Simulation summary

crystal; case; functional; remark; energy cost of removal at the easiest site found, with any ligands abstracted from the surface [eV]
clean p(2×2)-reconstructed Ge(100) surface with asymmetric (buckled) dimers after uptake of 9.4 F atoms/nm²; removal of one surface atom as GeF4(g), 1.28 nm² supercell; rev-vdW-DF2//r²SCAN+rVV10; "not checked against measurements; a rebuilt layer, which a real surface needn't reach; an upper bound"; 1.61
initially bare amorphous InGaZnO4, after adsorbing 6.0 HF per nm²; removal of one surface atom as ZnF2(g), 1.16 nm² cell; r²SCAN+rVV10; "not checked against measurements; a rebuilt layer, which a real surface needn't reach; an upper bound; one patch of a glass that a learned potential made"; 4.33
clean p(2×2)-reconstructed Si(100) surface with asymmetric (buckled) dimers after uptake of 8.5 F atoms/nm²; removal of one surface atom as SiF4(g), 1.18 nm² supercell; r²SCAN+rVV10; "not checked against measurements; a rebuilt layer, which a real surface needn't reach; an upper bound"; 3.40
initially bare Si0.5Ge0.5(100), with buckled dimers (p(2×2)), after adsorbing 13.1 Br per nm²; removal of one surface atom as GeBr3(g), 1.23 nm² supercell; HSE06//r²SCAN+rVV10; "not checked against measurements; a rebuilt layer, which a real surface needn't reach; an upper bound; one random arrangement of the alloy"; 1.25
TiN(111), with a full layer of O in the places of the next N, after adsorbing 12.9 F per nm²; removal of one surface atom as TiF4(g), 0.93 nm² supercell; RPBE//r²SCAN+rVV10; "not checked against measurements; a rebuilt layer, which a real surface needn't reach; an upper bound"; -0.25
bare Mo(110) following bromine adsorption, 10.7 × 10¹⁴ cm⁻² Br added; removal of one surface atom as MoBr4(g), 0.84 nm² supercell; rev-vdW-DF2//r²SCAN+rVV10; "not checked against measurements; an upper bound"; 2.98
AlN(10-10), with one NH2 on each top Al and one H on each top N, after adsorbing 1.1 HF per nm²; removal of one surface atom as NH3(g), 0.93 nm² supercell; RPBE//r²SCAN+rVV10; "not checked against measurements; an upper bound"; 0.00
bare Cu(111) following hydrogen adsorption, 13.7 × 10¹⁴ cm⁻² H added; removal of one surface atom as CuH(g), 0.66 nm² supercell; rev-vdW-DF2//r²SCAN+rVV10; "not checked against measurements; an upper bound"; 3.80